compound, space group, method, remark, mixing energy relative to HfTaSi and HfWSi in the P4/nmm structure [meV per atom]
Hf2TaWSi2, "P-4m2, tetragonal", HSE06, doubtful: the cell and its end members may not have kept one structure, -34.56